orthorhombic tantalum(V) nitride, potassium at the tantalum position (KTa), occupying 8f with 6 N neighbours at an average 2.09 Å by DD-RSH-CAM => shortest K–N bond length, q = +4 2.53 Å, K displacement from the ideal lattice site, charge state +4 1.64 Å, shortest K–N bond length, q = +3 2.44 Å, K displacement from the ideal lattice site, charge state +3 2.20 Å, shortest K–N bond length, q = +2 2.43 Å, K displacement from the ideal lattice site, charge state +2 2.13 Å